When CrV<sub>2</sub>O<sub>6</sub> in Pc, No. 7 is calculated with DFT-r2SCAN, the calculated VBM–CBM gap is 0.15 eV.
When CdCN2 in R-3m is calculated with DFT-PBE, the calculated VBM–CBM gap is 2.30 eV.